Calculated properties

crystal; space group; functional; ΔHf [eV/atom]
ScRbK2Cl6; Fm-3m; PBE; -2.04